When the reaction O-H* + HfCp(OMe)3 → O-Hf(OMe)3* + CpH (HfCp(OMe)3 = (cyclopentadienyl)trimethoxohafnium) at a full inhibitor layer of butanethiol (bound by BuSH + OH* → C4H9S* + H2O; 3.3 per nm²) on a-HfO₂ (6.7 OH/nm²) (1.19 nm² cell) is calculated with r2SCAN+rVV10 (remark: one patch of a glass that a learned potential made), the r‡(H–C) for the reacting atoms is 1.39 Å, the r‡(Hf–O) for the reacting atoms is 2.11 Å, the r‡(O–H) for the reacting atoms is 1.27 Å, the TS Hf–C distance (reacting, shortest of 5) is 2.83 Å and the longest of the 5 reacting Hf–C distances at the transition state is 3.75 Å.

We ran r2SCAN+rVV10 on the reaction O-H* + Ru(tmm)(CO)3 → O-Ru(CO)3(tmm·H)* (Ru(tmm)(CO)3 = tricarbonyl(trimethylenemethane)ruthenium) at a full inhibitor layer of (3-aminopropyl)triethoxysilane (bound by APTES + H* → SiC7H18NO2* + C2H6O; 0.7 per nm²) on methylated amorphous SiO2 (a model of SiOCH), with 2.8 Si-CH3 and 1.4 OH per nm² (1.45 nm² cell) (remark: one patch of a glass that a learned potential made; the slab may have a lower form) and found that its r‡(H–C) for the reacting atoms is 1.91 Å, its r‡(Ru–O) for the reacting atoms is 2.73 Å, its r‡(O–H) for the reacting atoms is 0.99 Å and its r‡(Ru–C) for the reacting atoms is 3.14 Å.